Computed values

ZrHfSiGeTe8, sheet | optB88-vdW | electron effective mass m*: 0.44 m₀